| formula | space group | system | method | result | lab value |
|---|---|---|---|---|---|
| monoclinic K₆O(O₂)₂ | C2/m | - | GGA-PBE | volumetric mass density 2.29 g/cm3; formation energy with respect to competing phases 7 meV/atom; atomization energy per atom 2.93 eV atom⁻¹ | - |
| orthorhombic LiCrGeO₄ | Pnma | - | r2SCAN+U | volumetric mass density 4.58 g/cm3; formation energy with respect to competing phases 62 meV/atom | LiCrGeO4 (spinel, Fd-3m): density 4.72 g/cm³ (X-ray density) |
| tetragonal Sr₂MgN₂ | I4/mmm | - | r²SCAN | volumetric mass density 3.75 g/cm3; formation energy with respect to competing phases 142 meV/atom; atomization energy per atom 3.61 eV atom⁻¹; Fermi-level density of states 0.02 per eV per atom | - |
| tetragonal NaPd₄Si₄ | I422 | - | r²SCAN | volumetric mass density 5.93 g/cm3; formation energy with respect to competing phases 18 meV/atom; atomization energy per atom 4.54 eV atom⁻¹; Fermi-level density of states 0.14 per eV per atom | - |
| orthorhombic U₂OSe₂ | P2₁2₁2₁ | - | r2SCAN+rVV10 | volumetric mass density 9.40 g/cm3; formation energy with respect to competing phases 50 meV/atom; atomization energy per atom 6.26 eV atom⁻¹ | - |
| rhombohedral LiSn₂As₂ | R3̄m | - | r²SCAN | volumetric mass density 5.51 g/cm3; formation energy with respect to competing phases -16 meV/atom; atomization energy per atom 3.06 eV atom⁻¹; Fermi-level density of states 0.32 per eV per atom | - |
| cubic Ra₂NbWO₆ | Fm3̄m | - | r2SCAN+U | volumetric mass density 9.54 g/cm3; formation energy with respect to competing phases 52 meV/atom | - |
| orthorhombic Cs₄LiNi₃O₈ | Amm2 | - | r²SCAN | volumetric mass density 3.98 g/cm3; formation energy with respect to competing phases 109 meV/atom; atomization energy per atom 3.82 eV atom⁻¹ | - |
| cubic NaPF₆ | Fm3̄m | - | GGA-PBE | volumetric mass density 2.23 g/cm3; formation energy with respect to competing phases -107 meV/atom; atomization energy per atom 4.16 eV atom⁻¹ | density 2.369 g/cm³ (298 K) |
| monoclinic MgMn(CO₃)₂ | P2/c | - | r2SCAN+U | volumetric mass density 3.37 g/cm3; formation energy with respect to competing phases 5 meV/atom | - |
| tetragonal Ba₃MoTc₂O₉ | P4/mmm | - | r2SCAN+U | volumetric mass density 7.06 g/cm3; formation energy with respect to competing phases 8 meV/atom | - |
| tetragonal CoMnS₂ | I4̄2d | - | r2SCAN+rVV10 | volumetric mass density 3.86 g/cm3; formation energy with respect to competing phases 7 meV/atom; atomization energy per atom 4.44 eV atom⁻¹ | - |
| trigonal SrAlSn | P3m1 | - | r²SCAN | volumetric mass density 4.42 g/cm3; formation energy with respect to competing phases 17 meV/atom; atomization energy per atom 3.40 eV atom⁻¹; Fermi-level density of states 0.24 per eV per atom | - |
| Rb5Cd2Tl11 | Amm2 | - | r2SCAN+rVV10 | volumetric mass density 7.59 g/cm3; formation energy with respect to competing phases -20 meV/atom; atomization energy per atom 1.97 eV atom⁻¹; Fermi-level density of states 0.18 per eV per atom | - |
| tetragonal V₂Pt | P4/nmm | - | GGA-PBE | volumetric mass density 10.93 g/cm3; formation energy with respect to competing phases 342 meV/atom; atomization energy per atom 5.57 eV atom⁻¹; Fermi-level density of states 1.50 per eV per atom | - |
| LaCuO3 | R-3c | - | r2SCAN+rVV10 | volumetric mass density 7.32 g/cm3; formation energy with respect to competing phases -50 meV/atom; atomization energy per atom 5.72 eV atom⁻¹ | - |
| La(OH)3·5H2O | Cm | - | r2SCAN+rVV10 | volumetric mass density 2.22 g/cm3; formation energy with respect to competing phases 26 meV/atom; atomization energy per atom 3.99 eV atom⁻¹ | - |
| orthorhombic V₃CAs | Pnma | spin-restricted | r²SCAN | volumetric mass density 6.69 g/cm3; atomization energy per atom 5.49 eV atom⁻¹; Fermi-level density of states 0.75 per eV per atom | - |
| rhombohedral LuScAs₂ | R3̄m | - | r²SCAN | volumetric mass density 7.08 g/cm3; formation energy with respect to competing phases 6 meV/atom; atomization energy per atom 5.16 eV atom⁻¹; Fermi-level density of states 0.10 per eV per atom | - |
| orthorhombic KBCl₄ | Ama2 | - | GGA-PBE | volumetric mass density 1.81 g/cm3; formation energy with respect to competing phases -33 meV/atom; atomization energy per atom 3.51 eV atom⁻¹ | - |
| tetragonal Ta₄WReTe₂ | P4mm | - | r2SCAN+rVV10 | volumetric mass density 14.26 g/cm3; formation energy with respect to competing phases 169 meV/atom; atomization energy per atom 7.03 eV atom⁻¹; Fermi-level density of states 0.71 per eV per atom | - |
| cubic HfTaMn₄ | F4̄3m | - | r²SCAN | volumetric mass density 11.15 g/cm3; formation energy with respect to competing phases 53 meV/atom; atomization energy per atom 4.63 eV atom⁻¹; Fermi-level density of states 0.84 per eV per atom | - |
| Li2Cu(CN)3 | Cm | - | r²SCAN | volumetric mass density 2.21 g/cm3; formation energy with respect to competing phases 299 meV/atom; atomization energy per atom 5.05 eV atom⁻¹ | - |
| tetragonal RbCaOsO₄ | P4/nmm | - | r²SCAN | volumetric mass density 6.35 g/cm3; atomization energy per atom 5.11 eV atom⁻¹ | - |
| orthorhombic TbCoBeSi | Cmcm | - | GGA-PBE | volumetric mass density 6.85 g/cm3; formation energy with respect to competing phases 77 meV/atom; Fermi-level density of states 0.62 per eV per atom | - |
| Ta4AlGe | P4/nbm | - | GGA-PBE | volumetric mass density 13.33 g/cm3; formation energy with respect to competing phases 33 meV/atom; atomization energy per atom 6.88 eV atom⁻¹; Fermi-level density of states 0.62 per eV per atom | - |
| monoclinic C₅H₃NCl₄ | Cm | - | r2SCAN+D4 | volumetric mass density 1.68 g/cm3; formation energy with respect to competing phases 262 meV/atom | - |
| monoclinic (CH₄O)(Cl₂) | P2₁ | - | r²SCAN | volumetric mass density 1.36 g/cm3; formation energy with respect to competing phases 333 meV/atom; atomization energy per atom 3.19 eV atom⁻¹ | - |
| orthorhombic CaFeSiO₄ | Imma | - | r2SCAN+U | volumetric mass density 4.05 g/cm3 | CaFeSiO4 (kirschsteinite, Pnma): density 3.564 g/cm³ (298 K) |
| orthorhombic NiMn₂Cl₆ | Pnnm | - | r2SCAN+U | volumetric mass density 3.26 g/cm3 | - |
| tetragonal Mg₂Zr₇Pt | P4mm | - | r²SCAN | volumetric mass density 6.61 g/cm3; formation energy with respect to competing phases 52 meV/atom; Fermi-level density of states 0.83 per eV per atom | - |
| triclinic LiCdBO₃ | P1̄ | - | GGA-PBE | volumetric mass density 4.29 g/cm3; formation energy with respect to competing phases -33 meV/atom; atomization energy per atom 4.96 eV atom⁻¹ | density 4.5 g/cm³ (α, triclinic) |